LDA run on NbNi2 in P63/mmc, (10-10) surface, 12.3 Å film finished: electronic DOS in a window of about ±0.2 eV centered on the Fermi energy = 1.352 states/eV per atom
HSE06 run on CdAl2S3Se in P1, neutral native aluminum interstitial, 35-atom cell finished: largest displacement magnitude among host-lattice atoms = 0.583 Å